Crystal & Space group & Case & Theory & Remark & Result \\
\hline
In3Se4 & R-3m, No. 166 & point defect Ca_In (3-fold site), 1 in 12 & r2SCAN+D3(BJ) & doubtful & mean density of states in a window of roughly ±0.4 eV centred on EF 0.170 states/eV per atom \\
La4Br5Cl & C2/m & neutral La vacancy (next to 4 Br and 2 Cl), 30-atom cell & PBEsol & - & mean density of states in a window of roughly ±0.4 eV centred on EF 0.516 states/eV per atom \\
Ba2Au3Zn4Ge & P-4m2, No. 115 & neutral point defect Au_Zn (site 1 of 3), 30-atom cell & r²SCAN & - & mean density of states in a window of roughly ±0.4 eV centred on EF 0.408 states/eV per atom \\
L10 VIr & - & point defect Pd_V, 1 in 16 & MS1 & doubtful: the cells may be in different spin or electronic states, so their differences needn't come from the stated change & mean density of states in a window of roughly ±0.4 eV centred on EF 0.905 states/eV per atom \\
Ni4AuAl3 & P4/mmm, No. 123 & point defect Pb_Al (site 1 of 3), 1 in 12 & SG4 & - & mean density of states in a window of roughly ±0.4 eV centred on EF 0.492 states/eV per atom \\
In7N3P3As & Cm, No. 8 & point defect Zn_In (site 3 of 7), 1 in 14 & HSE03 & - & mean density of states in a window of roughly ±0.4 eV centred on EF 0.096 states/eV per atom \\
HfIrCu4 & F-43m, No. 216 & point defect Sc_Hf, 1 in 4 & PBEsol & - & mean density of states in a window of roughly ±0.4 eV centred on EF 0.632 states/eV per atom \\
rutile-type iridium dioxide & - & point defect Ti_Ir, 1 in 8 & PBEsol & - & mean density of states in a window of roughly ±0.4 eV centred on EF 0.420 states/eV per atom \\
YPd5Ga & P4/mmm, No. 123 & - & r2SCAN+D3(BJ) & - & mean density of states in a window of roughly ±0.4 eV centred on EF 0.359 states/eV per atom \\
6R-tantalum(IV) selenide & - & - & HSE06 & - & mean density of states in a window of roughly ±0.4 eV centred on EF 0.461 states/eV per atom \\
Au8Cu & I4/mmm, No. 139 & neutral point defect O_i, 27-atom cell & r²SCAN & - & mean density of states in a window of roughly ±0.4 eV centred on EF 0.258 states/eV per atom \\
Ti4Pd4Zn & I4/mmm, No. 139 & - & LDA & - & mean density of states in a window of roughly ±0.4 eV centred on EF 0.983 states/eV per atom \\
Ti4Ni4Ge3Si & Pm & Fe substituting for Ni (site 1 of 4), 1 in 8 & HSE06 & - & mean density of states in a window of roughly ±0.4 eV centred on EF 0.269 states/eV per atom; spin polarization near the Fermi level -19.94 %; total spin magnetic moment of the cell 2.028 Bohr magnetons; maximum spin magnetic moment on a single atom 2.877 Bohr magnetons \\
Mg2TaPd9 & P4/mmm & - & r²SCAN & - & mean density of states in a window of roughly ±0.4 eV centred on EF 0.659 states/eV per atom \\
Sc4Ru7Ge6 & Im-3m & Mn substituting for Ru (6-fold site), 1 in 14 & HSE06 & - & mean density of states in a window of roughly ±0.4 eV centred on EF 0.481 states/eV per atom; spin polarization near the Fermi level 7.72 %; maximum spin magnetic moment on a single atom 3.626 Bohr magnetons \\
HfTa5W6 & C2/m, No. 12 & neutral point defect Ta_W (14-fold site), 24-atom cell & r2SCAN+SOC & - & mean density of states in a window of roughly ±0.4 eV centred on EF 0.895 states/eV per atom \\